First-principles data

| Formula | Symmetry | Functional | Result |
|---|---|---|---|
| CoCa₆N₅ | P6₃/mcm | r2SCAN | nearest neighbours (Co–N) 1.82 Å; nearest neighbours (Ca–N) 2.41 Å |
| Bi₂BaF₁₂ | P1̄ | r2SCAN+rVV10 | nearest neighbours (Bi–F) 1.96 Å; nearest neighbours (Ba–F) 2.74 Å |
| corkite (PbFe₃PO₁₄SH₆) | - | r2SCAN+U | nearest neighbours (H–O) 0.98 Å; nearest neighbours (S–O) 1.47 Å; nearest neighbours (P–O) 1.52 Å; nearest neighbours (Fe–O) 1.96 Å; nearest neighbours (Pb–O) 2.69 Å |
| BaN | C2/m | r2SCAN+rVV10 | nearest neighbours (N–N) 1.23 Å; nearest neighbours (Ba–N) 2.64 Å |
| As2SeS2 | P21/c | r2SCAN+rVV10 | nearest neighbours (As–S) 2.26 Å; nearest neighbours (As–Se) 2.45 Å |
| Y₂Te₄O₁₁ | C2/c | r2SCAN | nearest neighbours (Te–O) 1.84 Å; nearest neighbours (Y–O) 2.25 Å |
| TiHfBa₂O₆ | P4mm | r2SCAN | nearest neighbours (Ti–O) 1.80 Å; nearest neighbours (Hf–O) 2.07 Å; nearest neighbours (Ba–O) 2.86 Å |
| HgMgO₂ | C2/c | r2SCAN | nearest neighbours (Hg–O) 2.01 Å; nearest neighbours (Mg–O) 2.09 Å |
| Ir₂CaBa₇O₁₂ | R32 | r2SCAN | nearest neighbours (Ir–O) 2.06 Å; nearest neighbours (Ca–O) 2.38 Å; nearest neighbours (Ba–O) 2.58 Å |
| KBPO₄F | Cc | r2SCAN | nearest neighbours (B–F) 1.42 Å; nearest neighbours (B–O) 1.45 Å; nearest neighbours (P–O) 1.48 Å; nearest neighbours (K–F) 2.68 Å |
| TaRhO₄ | I4₁md | r2SCAN | nearest neighbours (Ta–O) 1.92 Å; nearest neighbours (Rh–O) 1.99 Å |
| VCaF₅ | C2/c | r2SCAN+U | nearest neighbours (V–F) 1.89 Å; nearest neighbours (Ca–F) 2.21 Å |
| BaCaTe4 | P4/nbm | r2SCAN+rVV10 | nearest neighbours (Te–Te) 2.79 Å; nearest neighbours (Ca–Te) 3.31 Å; nearest neighbours (Ba–Te) 3.56 Å |
| GaCaSrGeN | P2₁/m | r2SCAN | nearest neighbours (Ga–N) 1.88 Å; nearest neighbours (Ca–N) 2.33 Å; nearest neighbours (Ga–Ge) 2.43 Å; nearest neighbours (Sr–N) 2.70 Å |
| Ni₂ZnO₄ | I4₁/a | r2SCAN+U | nearest neighbours (Ni–O) 1.89 Å; nearest neighbours (Zn–O) 1.95 Å |
| GaInZnS₄ | I4̄ | r2SCAN | nearest neighbours (Ga–S) 2.28 Å; nearest neighbours (Zn–S) 2.34 Å; nearest neighbours (In–S) 2.48 Å |
| CdMgS₂ | Cm | r2SCAN | nearest neighbours (Mg–S) 2.44 Å; nearest neighbours (Cd–S) 2.54 Å |
| Ba2PCl | R-3m | r2SCAN+rVV10 | nearest neighbours (Ba–P) 3.17 Å; nearest neighbours (Ba–Cl) 3.37 Å |
| huntite-type YGa₃B₄O₁₂ | R32 | r2SCAN | nearest neighbours (B–O) 1.37 Å; nearest neighbours (Ga–O) 1.93 Å; nearest neighbours (Y–O) 2.33 Å |
| Bi₁₂SiO₂₀ | I23 | r2SCAN | nearest neighbours (Si–O) 1.64 Å; nearest neighbours (Bi–O) 2.12 Å |
| Th₂FeS₅ | C2/c | r2SCAN | nearest neighbours (Fe–S) 2.50 Å; nearest neighbours (Th–S) 2.77 Å |
| PtSr₂N₂ | I4/mmm | r2SCAN | nearest neighbours (Pt–N) 1.91 Å; nearest neighbours (Sr–N) 2.59 Å |
| MgMnP4O12 | C2/c | r2SCAN+U | nearest neighbours (P–O) 1.47 Å; nearest neighbours (Mg–O) 2.00 Å; nearest neighbours (Mn–O) 2.10 Å |
| CdOHCl | P6₃mc | r2SCAN+rVV10 | nearest neighbours (O–H) 0.97 Å; nearest neighbours (Cd–O) 2.26 Å; nearest neighbours (H–Cl) 2.65 Å |
| cubic TlI | - | r2SCAN+rVV10 | nearest neighbours (Tl–I) 3.62 Å |
| ZnMgF₄ | Pnc2 | r2SCAN | nearest neighbours (Mg–F) 1.98 Å; nearest neighbours (Zn–F) 1.98 Å |
| NbPbS₂ | P6₃/mmc | r2SCAN | nearest neighbours (Nb–S) 2.48 Å; nearest neighbours (Pb–S) 2.93 Å |
| GeNb₂O₆ | C2/c | r2SCAN | nearest neighbours (Nb–O) 1.83 Å; nearest neighbours (Ge–O) 1.92 Å |
| MoNb₂Ba₃O₉ | P3̄m1 | r2SCAN+U | nearest neighbours (Nb–O) 1.98 Å; nearest neighbours (Mo–O) 2.12 Å; nearest neighbours (Ba–O) 2.89 Å |
| MoCa₂O₅ | C2 | r2SCAN | nearest neighbours (Mo–O) 1.77 Å; nearest neighbours (Ca–O) 2.27 Å |
| CeLi₂N₂ | P3̄m1 | r2SCAN | nearest neighbours (Li–N) 2.05 Å; nearest neighbours (Ce–N) 2.41 Å |
| NpRb₅O₅ | C2/m | r2SCAN+rVV10 | nearest neighbours (Np–O) 2.01 Å; nearest neighbours (Rb–O) 2.77 Å |